DFT results

Formula  Symmetry  Method  Theoretical electronic band gap [eV]
MnAu5Sb  P4/mmm  DFT-PBEsol  0.00